Calculated properties

optB86b-vdW on r2SCAN geometries gives magnesium hopping between interstitial positions in TaB₂ (P6/mmm, hexagonal) (remark: not checked against measurements) a migration energy in the (001) plane of 3.08 eV, an upper bound on the migration barrier for three-dimensional diffusion of 3.39 eV, a solution energy at the highest saddle point, relative to bulk Mg of 12.54 eV, an E_int − E_min, with E_int for the true interstitial and E_min for the lowest-energy form, on a host site of 2.57 eV and an Em for the direct interstitial mechanism, solute never residing on a host site of 0.51 eV. G0W0@ωB97X-D3(BJ)//ωB97X-D3(BJ) predicts that gaseous ZrCl3(NHMe) (name: trichloro(methylamido)zirconium) (remark: not checked against measurements) has an electron binding energy of occupied level 13, numbered downward from the highest with degenerate levels taken together of 27.5 eV and an electron binding energy of occupied level 14, numbered downward from the highest with degenerate levels taken together of 38.2 eV. optB88-vdW//rev-vdW-DF2 gives the reaction Co(iPr-amd)2* + H* → Co(iPr-amd)* + HiPr-amd* on Co/Si-terminated CoSi(100) precovered with 10.2 H per nm² (1.56 nm² cell, HiPr-amd: N,N'-diisopropylacetamidine, iPr-amd: N,N'-diisopropylacetamidinate) (remark: the same calculation in rev-vdW-DF2 missed its lab check on clean surfaces' barriers; the barrier may be far too high, as the path may not begin at the reactant's lowest pose; close to its periodic image, so may depend on the cell's size; the clean surface was searched harder than the layer; the clean surface's cell may differ in width; it binds differently on the clean surface) a transition-state energy relative to that on the clean surface, both referenced to the gas phase of 2.75 eV. PBEsol on HSE06 geometries predicts that sulfur at the carbon position adjacent to vanadium at the silicon position in 4H-SiC (P6₃mc, hexagonal) (4H polytype, charge +2, spin 1/2, on the quasi-cubic site of C and the quasi-cubic site of Si, about Cs symmetry, nucleus: Si with 4 C at 1.86 to 1.93 Å, 2.67 Å from the atom with the most spin, mean of 2 alike) has a Voronoi spin population of the atom of 0.019 electrons. LAK on r2SCAN geometries predicts that an O atom (bonded to 3 In; 3.33 Å from the defect) at an O vacancy holding two H (charge +2; as one H on metal and a hydroxyl; the missing O was bonded to 2 In and 1 Ga; nearest metals Ga at 1.8 Å, In at 2.3 Å, In at 2.9 Å, In at 3.7 Å and Ga at 3.7 Å) in amorphous indium gallium oxide with an atomic In:Ga ratio of 1:1 (remark: such values missed their lab check; a learned potential made the glass) has a ¹⁷O quadrupole coupling constant (C_Q) of 5.33 MHz. B3LYP-D4/C-PCM predicts that the intermediate in the aqueous cleavage of the Si-C bond of SiF3-C2H5 (a cluster model of a low-k film, as made or after a plasma) by HF (3 further explicit waters, etchant at 1 mol/L, associative path; at this point: adduct) has a r(Si–C_leaving) of 1.866 Å. DD-r2SCAN predicts that Fe(B) in c-BN (net spin 5 μB at charge 0 and 4 μB at charge -1) (remark: such values missed their lab check) has a FWHM at 0 K of the luminescence from electron capture by a centre of charge 0 of 0.57 eV and a full width at half maximum of the emission band at 0 K for hole capture at charge -1 of 0.56 eV. HSE gives interstitial O in amorphous In-Ga-Zn oxide (In:Ga:Zn = 1:1:2) (at a site where it rests at charge 0 as a peroxide ion, with O bonded to Ga at 1.93 Å, Zn at 2.04 Å, and O bonded to Ga at 1.89 Å, Zn at 1.97 Å) (remark: a learned potential made the glass; not checked against measurements, and a related check on crystals missed; one site in one model; includes a lasting rearrangement of the glass) a transition level (0/2−) above Ev of 1.06 eV. HSE predicts that the Mg(Si)-Naᵢ complex in alpha-quartz SiO₂ (P3₂21, trigonal) (charge 0, spin 1/2, about C1 symmetry, nucleus: O with 1 Si at 1.64 Å, 1 Mg at 1.97 Å and 1 Na at 2.46 Å, with the most spin) has a Np↑ − Np↓ in the atom's PAW sphere of 0.438 electrons. r2SCAN molecular dynamics predicts that the recoil ejection of Ge from the surface of Ge(111), with one H on each top Ge atom (kick along the outward normal to the Ge atom, which has 4 Ge-Ge bonds to the surface and lies 2.34 Å below the highest atom, 1.25 nm² cell at 0 K) (remark: this method missed its lab check on differences between elements' cohesive energies; from the kinematics of one elastic head-on hit from behind, so not a sputtering threshold) has an incident He ion energy Ei at which T_max reaches the recoil threshold of 54.7 eV, an incident Ne ion energy Ei at which T_max reaches the recoil threshold of 15.9 eV, an incident Ar ion energy Ei at which T_max reaches the recoil threshold of 11.8 eV, an incident Kr ion energy Ei at which T_max reaches the recoil threshold of 10.9 eV, an incident Xe ion energy Ei at which T_max reaches the recoil threshold of 11.8 eV and a threshold electron energy for knock-on ejection of 281 keV. ωB97M-V//ωB97X-D3(BJ) gives the gas-phase dissociation Hf(SMe)4⁺ → Hf(SMe)3 + SMe⁺ (rearranged) (remark: not checked against measurements) a 0 K dissociation energy of 3.60 eV. HSE06-D3(BJ) on r2SCAN+rVV10 geometries predicts that HfSSe stacked AbC BaC on a SnS₂ layer, its S side down and Se side up (S-Hf-Se) (sites lettered from the bottom, anions in capitals, strained to a common lattice) (remark: not checked against measurements) has a ΔV (top vacuum − bottom vacuum) of -19.0 mV. r2SCAN+rVV10 gives Pca2₁ ZrO₂ with 3.12% Al on cation sites and 1.56% Cl on anion sites (stress-free, one quasi-random Zr31AlO63Cl cell) (remark: not checked against measurements) an a-axis length of 5.295 Å, a b lattice parameter of 5.063 Å and a cell length c of 5.090 Å. ωB97M-V/SMD//B3LYP-D4 predicts that Si–Si bond scission by HF₂⁻ in water for the silicon model cluster Si(SiH₃)(OH)₂–SiH₃ (2 further explicit waters, etchant at 1 mol/L, associative path) (remark: this method missed its lab check) has an electronic energy of the pre-reaction complex with respect to the separated reactants of -45.3 kJ/mol, an electronic energy of TS1 (Si–F bond formation and 2 H transfers) relative to the separated reactants of -6.7 kJ/mol, a first-intermediate (adduct) electronic energy relative to the free reactants of -33.0 kJ/mol, an electronic energy of TS2 (Si–Si bond cleavage) relative to separated reactants of -6.0 kJ/mol, an electronic energy ΔE of intermediate 2 (after bond scission, with a new group bound to the centre) referenced to the free reactants of -17.8 kJ/mol and an electronic energy change from the separate reactants to transition state 3 (3 hydrogen transfers) of -11.7 kJ/mol. TASK on r2SCAN geometries gives Al-doped CdTe (F-43m, 2.3×10²⁰ cm⁻³, 1.56% of Cd sites substituted) (periodic array of neutral dopants, at the undoped r2SCAN+rVV10 lattice, no spin-orbit coupling) (remark: the same calculation in HSE06 missed its lab check) an EF relative to the VB edge of 2.607 eV, an increase in the optical gap ΔEg,opt of 0.696 eV, an optical effective mass of the conduction electrons of 0.299 m₀ and an unscreened plasma frequency of 1.02 eV. DD-PBE0 on HSE06 geometries predicts that Ni(Sn) in rutile SnO₂ (P4₂/mnm, tetragonal) (charge -1, spin 3/2, about D2h symmetry, nucleus: O with 3 Sn at 2.06 to 2.07 Å, 4.65 Å from the atom with the most spin, mean of 2 alike) (remark: the ground state is unsure) has an isotropic part of the ¹⁷O hyperfine tensor of -1.97 MHz, a uniaxial hyperfine constant b of the oxygen-17 nucleus (A∥ = a + 2b) of -0.55 MHz, a ¹⁷O nuclear quadrupole coupling e²Qq/h of 6.65 MHz and a Voronoi spin population of the atom of 0.008 electrons. transition-state theory on PBEsol predicts that a single Sb adatom at a close-packed step of Ta(110) (remark: the same calculation in r2SCAN+rVV10 missed its lab check on barriers) has a rate constant k(25 °C) per path for terrace hops of 310000 s⁻¹, a rate constant k(100 °C) per path for terrace hops of 7.1e+06 s⁻¹, a rate constant k(250 °C) per path for terrace hops of 2.5e+08 s⁻¹ and a rate constant k(400 °C) per path for terrace hops of 1.8e+09 s⁻¹. PBEsol on HSE06 geometries gives Mn(Ga) in β-Ga₂O₃ (charge -1, spin 5/2, on the Ga site with 6 O at a mean 2.00 Å, about Cs symmetry, nucleus: Ga with 4 O at 1.80 to 1.87 Å, 3.37 Å from the atom with the most spin, mean of 2 alike) a CQ(⁶⁹Ga) of 20.3 MHz and a Voronoi spin population of the atom of 0.009 electrons. G0W0@ωB97X-D3(BJ)//ωB97X-D3(BJ) gives gaseous WCp2 (name: bis(cyclopentadienyl)tungsten) (remark: not checked against measurements) an electron binding energy of occupied level 7, numbered downward from the highest with degenerate levels taken together of 9.6 eV, an electron binding energy of occupied level 8, numbered downward from the highest with degenerate levels taken together of 9.9 eV, an electron binding energy of occupied level 9, numbered downward from the highest with degenerate levels taken together of 12.3 eV, an electron binding energy of occupied level 10, numbered downward from the highest with degenerate levels taken together of 13.0 eV, an electron binding energy of occupied level 11, numbered downward from the highest with degenerate levels taken together of 13.7 eV and an electron binding energy of occupied level 12, numbered downward from the highest with degenerate levels taken together of 13.8 eV. HSE06 at r2SCAN's lattice gives Sn on Ga's site next to interstitial F in wurtzite GaN (P63mc) (charge 0, Cs symmetry) an average F–Ga bond length over 2 bonds to the defect F of 2.006 Å. HSE predicts that interstitial Co in hexagonal La2O3 (P-3m1) (with the pure elements as reservoirs) (remark: a lower state may be missing; an unsure finite-size correction; a hybrid suits this metal reservoir poorly; not checked against measurements) has a defect formation energy of the +5 charge state for EF at the valence band edge of -4.70 eV. ωB97M-V//ωB97X-D3(BJ) predicts that the gas-phase dissociative electron attachment e⁻ + Ni(OH)(dmap) → Ni(OH) + dmap⁻ (dmap: 1-dimethylamino-2-propoxo) (remark: not checked against measurements) has a 0 K thermochemical threshold energy of 2.64 eV. r²SCAN predicts that interstitial H in an amorphous HfO₂/amorphous SiO₂ stack between TiN(001) electrodes with 1.7 extra O per nm² (8.5 Å from the electrode's outer plane at interface 1 (with the amorphous HfO2) and 3.7 Å from the boundary between the oxides, in the amorphous HfO2, 8.6×10¹³ per cm²) (remark: one site in one model; the charge is unsure) has a defect charge q for the Fermi level at that of the electrode of -1 e. r2SCAN+rVV10 gives the band of the C-H stretch of CH3 bonded to C (the highest in wavenumber of 3 such; 2 modes per cell) at the reacting site after the step Cu(acac)2 → Cu(acac)* + acac* on bare Ru(0001) surface (1.0 nm² cell) (remark: such values missed their lab check in r2SCAN+rVV10; the product may have lower forms) a lowest harmonic frequency in the band of 2986 cm^-1 and a position of the band's highest-lying mode in the harmonic approximation of 2997 cm^-1.